Compound  Symmetry  Method  C46 [GPa]
Y2Sc  Cm  DFT (r2SCAN)  -0.8